- gaseous Rh(allyl)(CO)2, name: (allyl)dicarbonylrhodium: binary-encounter-Bethe (BEB) theory on G0W0 levels//ωB97X-D3(BJ) (remark: not checked against measurements) maximum total ionisation cross section by electron impact 20.9 Å², electron energy E_max at peak ionization cross section 79 eV
- (101) surface of α-cristobalite SiO2 with 4.9 Q³ silanols/nm², band of the O-H stretch of weakly hydrogen-bonded OH bonded to Si (the higher in wavenumber of 2 such; 2 modes per cell) at the reacting site before the step O-H* + SiMe3(NEt2) → O-SiMe2(NEt2)* + CH4, 1.6 nm² cell: rev-vdW-DF2 mean bond length ⟨r⟩ of the stretching bonds 0.976 angstrom
- one N atom replacing one O atom in a-InGaZnO4, mean over 3 sites with 1 In + 2 Ga + 1 Zn around the replaced O: HSE06 (remark: a learned potential made the glass; not checked against measurements, and a related check on crystals missed; a single hole may be bound too weakly) defect correlation energy U_eff -0.50 eV
- abstraction GeH4(g) + NH2(g) → GeH3(g) + NH3(g): PBE0-D3(BJ)//ωB97X-D3(BJ) (remark: the same calculation in ωB97M-V missed its lab check on activation energies) Δ‡H at 298 K (doublet PES, referenced to separated reactants) -2.5 kJ/mol
- amorphous ternary oxide containing indium and zinc in a mole ratio of 1 to 2, O atom (neighbours Zn at 1.94 Å (which has 3 O), Zn at 2.03 Å (4 O), In at 2.19 Å (6 O), In at 2.28 Å (6 O); 2.77 Å from the defect) at an O vacancy holding one H (charge -1; as H on metal; the missing O was bonded to 4 Zn; nearest metals Zn at 1.8 Å, Zn at 1.8 Å, Zn at 2.0 Å, Zn at 2.1 Å and Zn at 2.9 Å): HSE06 ΔSCF on r²SCAN geometries (remark: not checked against measurements; a learned potential made the glass; it may ionize in a larger cell; metals trap two of the electrons, and in HSE06 such forms are almost never as stable as charge +1; without the cell's charged background, about 0.2 eV higher per unit of positive charge) EB(O 1s) − ⟨EB(O 1s, defect-free film)⟩ 0.23 eV
- HfO2 (Pca21), Y on Hf's site next to a vacancy of O, in its lowest form at each charge: DD-r²SCAN (remark: not checked against measurements) lowest eigenvalue of the elastic dipole tensor in charge state +1, with the Fermi level at the VBM (positive for lattice expansion) 4.0 eV, intermediate principal component of the defect elastic dipole in charge state +1, Fermi energy at the valence-band maximum, positive for a defect that expands the host 7.4 eV, largest principal value of the elastic dipole tensor in charge state +1 with the Fermi level at the VBM (positive for lattice expansion) 11.0 eV
- the reaction AlH(CH3)2* → AlH(CH3)* + CH3* on Al-terminated RuAl(100) precovered with 1.9 chd per nm², 1.61 nm² cell, chd: 1,3-cyclohexadiene: rev-vdW-DF2 (remark: this method puts whole depositions too far uphill) energy change of the surface reaction, each species adsorbed on its own 0.43 eV
- β-ZrF4(100) with one extra ZrF4 unit, reaction Zr* + 4 F* + 2 iPrOH(g) → ZrF2(OiPr)2(g) + 2 HF(g) at the added Zr atom (originally bonded to 6 F), 1.54 nm² cell: rev-vdW-DF2//r²SCAN+rVV10 (remark: r2SCAN+rVV10 missed its lab check on which materials etch) overall ΔE per removed atom 2.05 eV
- β-phase Si3N4(0001) at coverages of 6.0 NH2 nm⁻² and 6.0 NH nm⁻², reaction N-Zr(NH2)2(NMe2)* + NH3 → N-Zr(NH2)3* + HNMe2 (co-reactant's ligand exchange; following N-H* + Zr(NMe2)4 → N-Zr(NMe2)3* + HNMe2 and then N-Zr(NMe2)3* + NH3 → N-Zr(NH2)(NMe2)2* + HNMe2 and then N-Zr(NH2)(NMe2)2* + NH3 → N-Zr(NH2)2(NMe2)* + HNMe2; the grafted Zr is bonded to one N, one NH and one NH2 of the surface), 1.50 nm² cell: transition-state theory on r²SCAN+rVV10 (remark: this method missed its lab check on barriers; the products lie above the transition state) log10 reaction rate (s⁻¹ per free site, from the gas, 1 Torr, 100 °C) 1.0, log10 reaction rate (s⁻¹ per free site, from the gas, 1 Torr, 200 °C) 1.2, log10 reaction rate (s⁻¹ per free site, from the gas, 1 Torr, 300 °C) 1.3, log10 reaction rate (s⁻¹ per free site, from the gas, 1 Torr, 400 °C) 1.5, log10 k for the surface reaction of the adsorbed reactant (k in s⁻¹, 100 °C) 3.3, log10 k for the surface reaction of the adsorbed reactant (k in s⁻¹, 200 °C) 5.3
- wurtzite AlN (P63mc), Ce on Al's site, neutral, 1 unpaired electron, 1e20 defects/cm³, averaged over directions: PBEsol (partly with r²SCAN force constants) + T-matrix and Boltzmann transport (remark: the same calculation in r2SCAN missed its lab check; leaves out scattering by the defect's spin or reorientation; sensitive to a small gap between the defect's levels) lattice thermal conductivity at 300 K with defect scattering from the mass difference only 122 W/(m K), lattice thermal conductivity κL at 300 K including only the force-constant perturbation of the defect 149 W/(m K)
- monoclinic ZrO2, N substitutional on O paired with a N substitutional on O, charge -1, spin 1/2, on the O site with 4 Zr at a mean 2.21 Å and the O site with 4 Zr at a mean 2.21 Å, about Ci symmetry, nucleus: N with 4 Zr at 2.12 to 2.27 Å, part of the defect and with the most spin, mean of 2 alike: HSE06 (remark: this charge is never the stable one) ¹⁴N Fermi contact hyperfine constant 16.8 MHz, axial part b of the ¹⁴N hyperfine interaction (A∥ = a_iso + 2b) 20.5 MHz, e²Qq/h (¹⁴N) 3.68 MHz, electric field gradient asymmetry parameter 0.15, N↑ − N↓ in the atom's Voronoi cell 0.430 electrons, spin-up minus spin-down s occupation in the atom's PAW sphere 0.011 electrons
- gas-phase ligand-exchange reaction Ta(CH3)3Cl2 + GeH4 → TaH(CH3)2Cl2 + GeH3CH3: ωB97X-D3(BJ) entropy of reaction at 298 K and 1 bar 21.0 J/(mol K), ΣZPE(products) − ΣZPE(reactants) 4.7 kJ/mol
- rutile GeO2, Pd substitutional on Ge, net spin 0 μB at charge 0 and 1 μB at charge -1: r²SCAN (remark: such energies were too low in their lab check) vertical defect-to-conduction-band transition energy, initial charge -1 1.23 eV, classical (Franck-Condon) emission energy for radiative hole capture at charge -1 1.27 eV
- the reaction Rh(EtCp)(cod)* + O* → Rh(EtCp)* + cyclo[CH(O)CH2CH2CHCHCH2CH2CH]* on Rh(100), cod: 1,5-cyclooctadiene: optB88-vdW//rev-vdW-DF2 (remark: the same calculation in rev-vdW-DF2 missed its lab check; an adsorbed state has a lower form, perhaps behind a barrier; only an estimate, as no saddle converged) activation energy relative to the separately adsorbed reactants 3.52 eV
- BCl3 adsorption complex on an isolated two-dimensional MoSe2 single layer, coverage 0.66 per nm², intact: r²SCAN+rVV10 (remark: not checked against measurements) adsorption energy (negative if bound) -0.36 eV
- gas-phase dissociative electron attachment e⁻ + SnMe3(NiPr2) → SnMe2(NiPr2)⁻ + CH3: ωB97M-V//ωB97X-D3(BJ) (remark: not checked against measurements) thermodynamic threshold energy at 0 K 1.09 eV
- diamond-structure Ge (Fd-3m) in which Mg replaces 1.56% of the atoms (N_Mg = 6.8×10²⁰ cm⁻³), periodic array of neutral dopants, at the undoped r2SCAN lattice, no spin-orbit coupling, conduction band edge taken at L: r²SCAN (remark: not checked against measurements) rigid-band EV − EF of the undoped host at the same hole density 0.495 eV, density of states at the Fermi energy for a rigid-band model of the pristine host with equal hole density 4.8e+21 per eV per cm³
- α-Al2O3 (R-3c), Zn on Al's site next to interstitial Cu, charge +1, spin 1/2, about C1 symmetry, nucleus: Zn with 6 O at 1.93 to 2.13 Å and 1 Cu at 2.18 Å, part of the defect, 2.18 Å from the atom with the most spin: DD-PBE0 on HSE06 geometries (remark: the isotropic part lacks core polarization) ⁶⁷Zn Fermi contact parameter a -6.21 MHz, axial hyperfine parameter b(⁶⁷Zn) (where A∥ = a + 2b) 0.05 MHz
- supported Au cluster (5 atoms) on clean TiO2(110) in the rutile structure, lowest form found, unreacted with the surface: rev-vdW-DF2 (remark: the same calculation in r2SCAN+rVV10 missed its lab check; depends on the slab's thickness) −E_form per atom of the adsorbed cluster, relative to isolated adatoms (positive = stable) 1.48 eV, reaction energy for cluster(N) → cluster(N−1) + isolated adatom, all adsorbed 1.62 eV, energy per atom relative to the bulk metal 1.13 eV, E_bind per atom, free-atom reference (positive = stable) 2.24 eV, energy to split into supported clusters of 3 and 2 atoms 1.04 eV
- rutile GeO2:Nb (P42/mnm) with Nb_Ge on 4.17% of Ge sites, 1.5×10²¹ cm⁻³, periodic array of neutral dopants, at the undoped r2SCAN lattice, no spin-orbit coupling: TASK on r²SCAN geometries (remark: not checked against measurements) folding-corrected conduction band slope dE/dk relative to the undoped band's, at the energy one electron per dopant would fill up to 0.88, retained spectral weight (unfolded conduction band, at the level for 1 electron/dopant) 85 %, niobium admixture in the conduction band at the level reached if each dopant gave one electron 5.0 %, replaced-atom character of the undoped conduction band at the energy corresponding to a filling of one electron per dopant 2.4 %
- isolated Ga adatom on F-covered Si(111) (F bound 1:1 to the top-layer Si atoms): transition-state theory on rev-vdW-DF2 with r²SCAN+rVV10's prefactor (remark: the same calculation in r2SCAN+rVV10 missed its lab check on barriers; an idealized termination; only a scale, as the barrier is under 3 kT) adatom hop rate per path along the easy diffusion direction at 100 °C 7.2e+10 s⁻¹, adatom hop rate per path along the easy diffusion direction at 250 °C 1.7e+11 s⁻¹, adatom hop rate per path along the easy diffusion direction at 400 °C 2.7e+11 s⁻¹
- amorphous ternary oxide containing gallium and zinc in a mole ratio of 1 to 2, Zn atom (with a share of the trapped electrons; neighbours O at 1.98, 2.04 and 2.14 Å; nearest metal Ga at 2.43 Å; 1.54 Å from the defect) at an O vacancy holding one H (charge -1; as H on metal; the missing O was bonded to 1 Ga and 2 Zn; nearest metals Zn at 1.5 Å, Ga at 1.6 Å, Zn at 1.9 Å, Ga at 3.2 Å and Zn at 3.2 Å): HSE06 ΔSCF on r²SCAN geometries (remark: not checked against measurements; a learned potential made the glass; metals trap two of the electrons, and in HSE06 such forms are almost never as stable as charge +1; without the cell's charged background, about 0.2 eV higher per unit of positive charge) EB(Zn 2p) − ⟨EB(Zn 2p, defect-free film)⟩ -0.38 eV
- [Zn(H2PO4)3(H2O)3]⁻ dissolved in water, octahedral, singlet, ligand bound by 2 phosphoryl O and 1 phosphoryl OH, protonated at coordinated phosphoryl O and phosphoryl O ×5; ligand, in any protonation state: phosphate: B3LYP-D4/C-PCM with 12 explicit outer waters mean Zn–O_phosphoryl distance 2.097 angstrom, mean bond length from Zn to the ligand's phosphoryl OH 2.255 Å, mean Zn–O(aqua) distance 2.131 angstrom, no. of H-bonds donated to outer H₂O 5, number of hydrogen bonds accepted from outer-sphere water molecules 9
- reaction [CH3][N]1[SiH]2[N]([CH3])[C]12[CH3]* → cyclo[C(CH3)(NCH3)N(CH3)SiH]* on Ni(111): RPBE//rev-vdW-DF2 (remark: it probably has a faster way to split; only an estimate, as no saddle converged; the top lies below the separated reactants or products) Ea from the adsorbed reactant 1.72 eV, transition-state energy relative to the gas-phase reactant -0.73 eV
- chd adsorbed on Mo(110) precovered with 1.7 PhEt per nm², 1.75 nm² cell, PhEt: ethylbenzene, chd: 1,3-cyclohexadiene: r²SCAN+rVV10//rev-vdW-DF2 (remark: the same calculation in rev-vdW-DF2 missed its lab check on clean surfaces; the search may have missed a lower arrangement of the layer) adsorption energy E_ads (negative = bound) -2.53 eV
- amorphous In-Ga-Zn oxide (In:Ga:Zn = 1:3:2), O atom (of those within 4 Å) whose 1s level changes most at an O vacancy (charge +2): HSE06 on r²SCAN geometries (remark: such values missed their lab check; a learned potential made the glass; some sites include a lasting rearrangement of the glass) ¹⁷O C_Q magnitude (mean of the 5 sites with 1 In and 2 Ga neighbors) 6.06 MHz, mean abs(C_Q) of ¹⁷O over 6 sites coordinated by 1 In, 2 Ga and 1 Zn 2.75 MHz, mean abs(C_Q) of ¹⁷O over 3 sites coordinated by 1 In, 1 Ga and 1 Zn 5.68 MHz, mean abs(C_Q) of ¹⁷O over 3 sites coordinated by 1 In, 1 Ga and 2 Zn 3.19 MHz
- amorphous InGaZnO_x (In/Ga/Zn molar ratio 1/4/1), Ga atom (bonded to 5 O; 2.37 Å from the defect) at interstitial H (charge -1; as a hydroxyl; nearest metals Ga at 2.4 Å, Zn at 2.5 Å, Ga at 2.8 Å, In at 2.8 Å and Zn at 3.0 Å): HSE06 on r²SCAN geometries (remark: such values missed their lab check; a learned potential made the glass; metals trap two of the electrons, and in HSE06 such forms are almost never as stable as charge +1) ⁷¹Ga NMR quadrupolar coupling parameter C_Q 15.7 MHz
- vacant Si site near the SiO2/Si(001) interface (structural model 2), 2.7 Å into the Si from interface 1: HISS (remark: one site in one model; one charge is only metastable; includes a wider rearrangement of the stack; its rebonding leaves an atom further out short of a bond; the same calculation in HSE06 missed its lab check) energy of the +2/+1 charge transition level above the valence-band maximum of silicon -0.13 eV
- neutral Si–O bond hydrolysis in Si(OH)F2–OSiH3 (SiO2 cluster model) in water, 1 further explicit water, in pure water, an alternative to the lowest path found, associative path: ωB97M-V/C-PCM//B3LYP-D4 (remark: this method missed its lab check) Gibbs free energy barrier at 25 °C (largest rise from the reactants or any preceding minimum) 73.5 kJ/mol
- ordered Hf0.5Zr0.5O2 (Pc), O monovacancy paired with a La substitutional on Zr, an ordered alloy, in its lowest form at each charge: r²SCAN (remark: not checked against measurements) lowest eigenvalue of the elastic dipole tensor in charge state -1, with the Fermi level at the VBM (positive for lattice expansion) 7.9 eV, intermediate principal component of the defect elastic dipole in charge state -1, Fermi energy at the valence-band maximum, positive for a defect that expands the host 13.9 eV, largest principal value of the elastic dipole tensor in charge state -1 with the Fermi level at the VBM (positive for lattice expansion) 15.6 eV
- Mg_4 on clean RuO2(110), lowest form found, unreacted with the surface: r²SCAN+rVV10 (remark: this method missed its lab check; rests on an intact structure that is metastable against reacting with the surface; the slab's magnetism may be an artefact) −E_form per atom of the adsorbed cluster, relative to isolated adatoms (positive = stable) -0.08 eV, reaction energy for cluster(N) → cluster(N−1) + isolated adatom, all adsorbed 0.00 eV, energy per atom relative to the bulk metal -1.63 eV, E_bind per atom, free-atom reference (positive = stable) 3.45 eV, energy to split into supported clusters of 2 and 2 atoms -0.22 eV
- O at the transition state for diffusion into the stepped Ir(211) surface, the most weakly bound atom of an adsorbed layer of 15.1 O atoms/nm² (11 per cell), with the others left on the surface, between its most stable site up to 2.15 Å deep and that 2.15 to 4.3 Å deep: rev-vdW-DF2 maximum host-atom displacement induced by all O atoms in the cell 1.08 angstrom, total host strain energy E_strain from all O atoms in the cell 6.47 eV